According to HSEsol, magnesium aluminate spinel (Fd-3m) has a calculated widest gap near the Fermi level of 7.092 eV and a calculated gap between filled and empty levels of 7.092 eV.
At the hybrid DFT (HSE06) level, chalcopyrite AgGaSe2 (I-42d) shows a calculated widest gap near the Fermi level of 1.422 eV and a calculated gap between filled and empty levels of 1.422 eV. In the lab, it shows a band gap of 1.81 eV (298 K, direct).
At the r2SCAN0 level, a substitutional molybdenum impurity at the calcium site in orthorhombic calcium zirconate (Pnma) (substituted fraction x = 1/8) (remark: doubtful) shows a calculated widest gap near the Fermi level of 3.512 eV.
According to DFT (LDA), a neutral vacant aluminum site (next to 4 P) in Al3B2P3As2 (R3m) (supercell size: 70 atoms) (remark: doubtful) has a calculated widest gap near the Fermi level of 0.575 eV.
At the DFT-PBEsol level, YInGeS4 (P21) shows a calculated widest gap near the Fermi level of 1.241 eV and a calculated gap between filled and empty levels of 1.241 eV.
According to TPSSh, Al8PAs5Sb2 (Cm) has a calculated widest gap near the Fermi level of 1.465 eV and a calculated gap between filled and empty levels of 1.465 eV.
At the hybrid DFT (HSE06) level, N substituting for O in Sr2ZrMnO6 (Fm-3m) (1 in 24) (remark: not the ground state; doubtful) shows a calculated widest gap near the Fermi level of 1.552 eV, a calculated gap between filled and empty levels of 1.552 eV, a net spin moment of the cell of 11 μB and a largest spin moment on one atom of 2.888 μB.
At the hybrid DFT (HSE06) level, the neutral chlorine self-interstitial in Rb2ScInCl6 (R-3) (supercell size: 30 atoms) shows a calculated widest gap near the Fermi level of 1.851 eV, a calculated gap between filled and empty levels of 1.260 eV, a net spin moment of the cell of 1 μB and a largest spin moment on one atom of 0.291 μB.